Computed values

SrIr4Ga2Ge4 (I-42m) by hybrid DFT (HSE06) => theoretical direct band gap 0.74 eV, theoretical Eg^SOC 0.20 eV, theoretical spin-orbit-corrected direct band-gap energy 0.51 eV
CsAgAlF6 (Pnma) by DFT (r2SCAN) => theoretical direct band gap 0.86 eV
CdZnAsCl (R3m) by hybrid DFT (HSE06) => theoretical direct band gap 0.16 eV, theoretical Eg^SOC 0.06 eV, theoretical spin-orbit-corrected direct band-gap energy 0.06 eV
CoP4O12 (P-1) by hybrid DFT (HSE06) => theoretical direct band gap 2.98 eV
EuHo2S4 (Pnma) by hybrid DFT (HSE06) (remark: 4f levels left out) => theoretical direct band gap 1.65 eV
LaCe2CuN4 (Cmcm) by hybrid DFT (HSE06) => theoretical direct band gap 1.84 eV, theoretical Eg^SOC 1.79 eV
ordered Ba0.5Ca0.5O2 (P-1) by hybrid DFT (HSE06) => theoretical direct band gap 4.64 eV, theoretical Eg^SOC 4.64 eV
C16H16N2O (P-1) by hybrid DFT (HSE06) => theoretical direct band gap 3.08 eV, theoretical Eg^SOC 2.99 eV
Cs4NaPu3O12 (Im-3m) by hybrid DFT (HSE06) => theoretical direct band gap 2.31 eV
PbSO4 (Pnma) by hybrid DFT (HSE06) => theoretical direct band gap 5.88 eV, theoretical Eg^SOC 5.21 eV, theoretical spin-orbit-corrected direct band-gap energy 5.24 eV
Pb2As2O5 (P21/c) by hybrid DFT (HSE06) => theoretical direct band gap 4.00 eV, theoretical Eg^SOC 3.71 eV, theoretical spin-orbit-corrected direct band-gap energy 3.74 eV
V2SbO6 (P42nm) by r2SCAN+U => theoretical direct band gap 0.44 eV, theoretical Eg^SOC 0.35 eV